{"compound": "InS", "system": "2D sheet", "method": "DFT-PBEsol", "⟨dNN⟩ [Å]": 2.514, "out-of-plane distance between the outermost atoms [Å]": 5.156, "unit-cell parameter a [Å]": 3.833, "average nearest-neighbor distance at the 3-coordinate S site [Å]": 2.514}
{"compound": "GeSi5C5Sn", "space_group": "P3m1", "system": "+1% biaxial strain in the (0001) plane, other dimensions held", "method": "DFT-PBE", "⟨dNN⟩ [Å]": 1.961, "smallest first-neighbour distance of germanium [Å]": 2.306, "first-shell Ge bond distance (max.) [Å]": 2.429}
{"compound": "CdP2", "space_group": "I4_122", "system": "lattice fixed to that of CdAs2", "method": "DFT-r2SCAN", "⟨dNN⟩ [Å]": 2.403, "average nearest-neighbor distance at the 4-coordinate P site [Å]": 2.493}
{"compound": "Ru5GeSi2", "space_group": "P2/m", "system": "-3% biaxial strain in the (100) plane, other dimensions held", "method": "DFT-PBE", "⟨dNN⟩ [Å]": 2.399, "smallest first-neighbour distance of ruthenium [Å]": 2.321, "first-shell Ru bond distance (max.) [Å]": 2.925}
{"compound": "HfZrMo2N4", "space_group": "P-6m2", "system": "+2% biaxial (0001) strain at constant perpendicular cell length", "method": "DFT-PBE", "⟨dNN⟩ [Å]": 2.237, "smallest first-neighbour distance of hafnium [Å]": 2.340, "first-shell Hf bond distance (max.) [Å]": 2.341}
{"compound": "Ta2O5", "space_group": "Pmmn", "method": "DFT-r2SCAN", "remark": "doubtful", "⟨dNN⟩ [Å]": 1.902}
{"compound": "Ge2SeTe", "system": "sheet, +1.5% biaxial strain in its plane", "method": "r2SCAN+rVV10", "⟨dNN⟩ [Å]": 2.613, "out-of-plane distance between the outermost atoms [Å]": 8.747, "smallest first-neighbour distance of selenium [Å]": 2.528, "first-shell Se bond distance (max.) [Å]": 2.644}
{"compound": "VWS4", "space_group": "Cm", "system": "lattice fixed to that of NbWS4", "method": "PBE+D3(BJ)", "⟨dNN⟩ [Å]": 2.381, "average nearest-neighbor distance at the 6-coordinate V site [Å]": 2.377}
{"compound": "HfSiSe", "space_group": "P4/nmm", "system": "lattice fixed to that of HfSiTe", "method": "PBE+D3(BJ)", "⟨dNN⟩ [Å]": 2.727, "average nearest-neighbor distance at the 4-coordinate Se site [Å]": 2.807}
{"compound": "MgCdHgSe3", "space_group": "P3m1", "system": "+1.6% biaxial strain in the (11-20) plane, other dimensions held", "method": "DFT-r2SCAN", "⟨dNN⟩ [Å]": 2.649, "smallest first-neighbour distance of cadmium [Å]": 2.676, "first-shell Cd bond distance (max.) [Å]": 2.687}
{"compound": "Cu2GaAlTe4", "space_group": "I-4", "system": "+2.4% uniaxial strain along [100], other dimensions held", "method": "DFT-PBE", "⟨dNN⟩ [Å]": 2.640, "smallest first-neighbour distance of copper [Å]": 2.621, "first-shell Cu bond distance (max.) [Å]": 2.623}
{"compound": "SnHf3O8", "space_group": "C2/m", "system": "lattice fixed to that of SnGe3O8", "method": "DFT-PBE", "⟨dNN⟩ [Å]": 1.993, "average nearest-neighbor distance at the 6-coordinate Hf site [Å]": 2.002}
{"compound": "ZrNbO4", "space_group": "P4/mmm", "system": "uniaxial strain ∥ [001]: +2.4%, transverse dimensions constant", "method": "DFT-PBE", "⟨dNN⟩ [Å]": 2.198, "smallest first-neighbour distance of oxygen [Å]": 2.193, "first-shell O bond distance (max.) [Å]": 2.625}
{"compound": "wurtzite HgSe", "space_group": "P6_3mc", "system": "lattice fixed to that of CdSe", "method": "DFT-r2SCAN", "⟨dNN⟩ [Å]": 2.657, "average nearest-neighbor distance at the 4-coordinate Hg site [Å]": 2.659}
{"compound": "Sc2CO", "space_group": "R-3m", "system": "+1.6% biaxial strain in the (0001) plane, other dimensions held", "method": "DFT-r2SCAN", "⟨dNN⟩ [Å]": 2.301, "smallest first-neighbour distance of oxygen [Å]": 2.353, "first-shell O bond distance (max.) [Å]": 2.353}
{"compound": "NaAuClI", "space_group": "Pmm2", "system": "lattice fixed to that of AgAuClI", "method": "PBE+D3(BJ)", "⟨dNN⟩ [Å]": 2.586, "average nearest-neighbor distance at the 8-coordinate Na site [Å]": 2.941}
{"compound": "Co6PtPd", "space_group": "P4/mmm", "system": "lattice fixed to that of Co6PtNi", "method": "DFT-PBEsol", "⟨dNN⟩ [Å]": 2.492, "average nearest-neighbor distance at the 12-coordinate Pd site [Å]": 2.495}
{"compound": "Fe5Pd2PtNi2", "space_group": "P4mm", "system": "lattice fixed to that of Fe5Co2PtNi2", "method": "DFT-r2SCAN", "⟨dNN⟩ [Å]": 2.488, "average nearest-neighbor distance at the 12-coordinate Pd site [Å]": 2.631}
{"compound": "VCl3", "system": "sheet, -1.2% biaxial strain in its plane", "method": "DFT-PBE", "⟨dNN⟩ [Å]": 2.379, "out-of-plane distance between the outermost atoms [Å]": 2.730, "smallest first-neighbour distance of chlorine [Å]": 2.379, "first-shell Cl bond distance (max.) [Å]": 2.379}
{"compound": "AgCuGa2Se4", "space_group": "I-4", "system": "+2% biaxial (001) strain at constant perpendicular cell length", "method": "DFT-PBEsol", "⟨dNN⟩ [Å]": 2.472, "smallest first-neighbour distance of gallium [Å]": 2.465, "first-shell Ga bond distance (max.) [Å]": 2.481}
{"compound": "BaSrHf2O6", "space_group": "Imm2", "system": "lattice fixed to that of BaSrTi2O6", "method": "DFT-PBE", "⟨dNN⟩ [Å]": 2.122, "average nearest-neighbor distance at the 6-coordinate Hf site [Å]": 2.033}
{"compound": "HfZr4N5", "space_group": "R-3m", "system": "+2% biaxial strain in the (0001) plane, other dimensions held", "method": "DFT-PBE", "⟨dNN⟩ [Å]": 2.310, "smallest first-neighbour distance of zirconium [Å]": 2.317, "first-shell Zr bond distance (max.) [Å]": 2.362}
{"compound": "stannite Cu2ZnSiTe4", "system": "lattice fixed to that of Cu2CdSiTe4", "method": "DFT-PBEsol", "⟨dNN⟩ [Å]": 2.594, "average nearest-neighbor distance at the 4-coordinate Zn site [Å]": 2.711}
{"compound": "Hf4SeS3Te4", "system": "2D sheet, under an in-plane biaxial strain of +2%", "method": "DFT-PBEsol", "⟨dNN⟩ [Å]": 2.659, "out-of-plane distance between the outermost atoms [Å]": 3.330, "smallest first-neighbour distance of hafnium [Å]": 2.527, "first-shell Hf bond distance (max.) [Å]": 2.891}
{"compound": "Sb3AsS3", "space_group": "R3m", "system": "lattice fixed to that of Tl3AsS3", "method": "DFT-PBEsol", "⟨dNN⟩ [Å]": 2.349, "average nearest-neighbor distance at the 3-coordinate Sb site [Å]": 2.748}
{"compound": "LaHg", "space_group": "Pm-3m", "system": "lattice fixed to that of LaZn", "method": "DFT-r2SCAN", "⟨dNN⟩ [Å]": 3.249, "average nearest-neighbor distance at the 8-coordinate Hg site [Å]": 3.249}
{"compound": "ScGa3N4", "space_group": "Pm-3m", "system": "+1.5% biaxial (110) strain at constant perpendicular cell length", "method": "DFT-PBEsol", "⟨dNN⟩ [Å]": 2.170, "smallest first-neighbour distance of scandium [Å]": 2.170, "first-shell Sc bond distance (max.) [Å]": 2.186}
{"compound": "PbZnSSe", "space_group": "P4/mmm", "system": "lattice fixed to that of PbCdSSe", "method": "DFT-r2SCAN", "⟨dNN⟩ [Å]": 2.878, "average nearest-neighbor distance at the 6-coordinate Zn site [Å]": 2.926}
{"compound": "NaInBr4", "space_group": "P3m1", "system": "on the lattice of AgInBr4", "method": "PBE+D3(BJ)", "⟨dNN⟩ [Å]": 2.870, "average nearest-neighbor distance at the 6-coordinate Na site [Å]": 2.917}
{"compound": "ZrSi3O8", "space_group": "Cmmm", "system": "lattice fixed to that of GeSi3O8", "method": "DFT-PBEsol", "⟨dNN⟩ [Å]": 1.769, "average nearest-neighbor distance at the 6-coordinate Zr site [Å]": 1.974}
{"compound": "FeCoMn2", "space_group": "Fm-3m", "system": "on the lattice of FeCoPd2", "method": "DFT-PBEsol", "⟨dNN⟩ [Å]": 2.574, "average nearest-neighbor distance at the 8-coordinate Mn site [Å]": 2.574}
{"compound": "Fe4HgPb", "space_group": "P-6m2", "system": "lattice fixed to that of Ru4HgPb", "method": "DFT-PBEsol", "⟨dNN⟩ [Å]": 2.626, "average Fe-site bond length (first coordination sphere) [Å]": 2.804}